DFT results

At the PBE0-D3(BJ)//ωB97X-D3(BJ) level, gaseous Al(nBu)Cl2 (name: butyldichloroaluminium) shows a vertical ionization energy of 9.92 eV and an adiabatic ionization energy of 8.97 eV.